| compound | symmetry | functional | DOS at the Fermi level [per eV per atom] |
|---|---|---|---|
| Ca2Au4InGe3 | P-4m2 | r²SCAN | 0.36 |
| Ni2CrSnO6 | R3 | r²SCAN+U | 0.35 |
| Ni2RhGe | Fmmm | r²SCAN | 0.52 |
| LaAgAu | Immm | r²SCAN | 0.74 |
| L12 Cu3Ag | Pm-3m | r²SCAN | 0.29 |
| HfNbB4 | P6/mmm | r²SCAN | 0.22 |
| Ca2NbPt3Si4 | P-4m2 | r²SCAN | 0.40 |
| MgNi3Si2 | P6/mmm | r²SCAN | 0.55 |